DFT results

Task: estimate the r2SCAN meta-GGA result for RbCr3O8 in C2/m.
Answer: ρ 3.28 g/cm^3, signed distance to the hull of all other phases (positive above) -28 meV/atom and cohesive energy per atom 4.89 eV atom⁻¹

Task: estimate the r²SCAN+rVV10 result for Ga₂Ge₂SnTe₃ in #160.
Answer: ρ 5.47 g/cm^3, signed distance to the hull of all other phases (positive above) 29 meV/atom and cohesive energy per atom 3.40 eV atom⁻¹

Task: estimate the DFT (PBE) result for N₂ScY in #166.
Answer: ρ 5.13 g/cm^3, signed distance to the hull of all other phases (positive above) 54 meV/atom and cohesive energy per atom 6.47 eV atom⁻¹

Q: What does DFT (PBE) give for Ba2Mn2Sb2O in P63/mmc?
A: The ρ is 5.59 g/cm^3, the signed distance to the hull of all other phases (positive above) is 40 meV/atom and the cohesive energy per atom is 3.89 eV atom⁻¹.